Computed values

Within DFT-PBE, fluorite-type strontium dichloride is found to have a CBM effective mass of 0.39 m0.